DFT results

formula & functional & energy change from the start [eV] \\
\hline
Si: silicon with 5 H added, structure 2e5363 & r²SCAN & -0.41 \\